Calculated properties

Q: What does HSE06 give for B on Si's site in HfSiO4 (I41/amd) (charge 0, spin 1/2, about Cs symmetry, nucleus: Si with 4 O at 1.62 to 1.63 Å, 3.2 Å from the atom with the most spin) (remark: the isotropic part lacks core polarization)?
A: The isotropic ²⁹Si hyperfine coupling a is 0.86 MHz and the axial ²⁹Si hyperfine coupling b (A∥ = a + 2b) is -0.37 MHz.

Q: What does PBEsol on HSE06 geometries give for the (Au_Si–C_i) defect complex in Si (charge 0, spin 3/2, about Cs symmetry, nucleus: Si with 4 Si at 2.32 to 2.36 Å, 3.31 Å from the atom with the most spin, mean of 2 alike) (remark: a state with opposed spins is lower; the ground state is unsure; not a gapped ground state in this method; the isotropic part lacks core polarization)?
A: The isotropic ²⁹Si hyperfine coupling a is -22.1 MHz and the axial ²⁹Si hyperfine coupling b (A∥ = a + 2b) is -1.77 MHz.